{"formula": "MgSnP", "sg": "P4/nmm", "case": "(100) surface, 8.8 Å film", "xc": "HSE06", "work function φ [eV]": 3.52}
{"formula": "VGa3", "sg": "I4/mmm", "case": "(100)-oriented surface, 5.5 Å thin film", "xc": "HSE06", "remark": "doubtful: the cell may not be fully relaxed", "work function φ [eV]": 4.48}
{"formula": "Rh4Pd", "case": "film with its surfaces parallel to the (001) planes, thickness ≈ 14 Å, indexed as {110} in the underlying cubic cell, Pt substituted for the outermost Rh", "xc": "HSE06", "work function φ [eV]": 5.43}
{"formula": "Ta2W3Mo4", "sg": "P-3m1", "case": "(11-20)-oriented surface, 6.7 Å thin film", "xc": "r²SCAN", "work function φ [eV]": 4.75}
{"formula": "HfTi2Te6", "case": "sheet", "xc": "WC", "work function φ [eV]": 5.01}
{"formula": "BaB6 (barium hexaboride)", "sg": "Pm-3m", "case": "(110)-oriented surface, 9.0 Å thin film", "xc": "PBEsol", "work function φ [eV]": 4.60, "measured": "BaB6 (Pm-3m): work function = 3.45 eV (Richardson work function, thermionic emission)"}
{"formula": "NbSn2", "sg": "I4/mmm", "case": "(001)-oriented surface, 13.9 Å thin film", "xc": "HSE06", "work function φ [eV]": 3.89}
{"formula": "SrMg2Ir2", "case": "film with its surfaces parallel to the (100) planes, slab thickness of about 11 Å, indexed in the ordered cell, Ir atoms nearest the surface replaced with Ru", "xc": "PBEsol", "work function φ [eV]": 3.71}